Compound & System & Functional & Remark & (+3/+2) charge-transition level measured from the valence-band top of bixbyite In$_{2}$O$_{3}$ [eV] \\
\hline
C-for-O substitution with H introduced near the bixbyite In$_{2}$O$_{3}$(001)/amorphous Al$_{2}$O$_{3}$ heterointerface & depth in a-Al$_{2}$O$_{3}$ = 0.4 Å, relative to interface 1 & HISS & one site in one model; one charge is only metastable; includes a wider rearrangement of the stack; the same calculation in HSE06 missed its lab check & 3.57 \\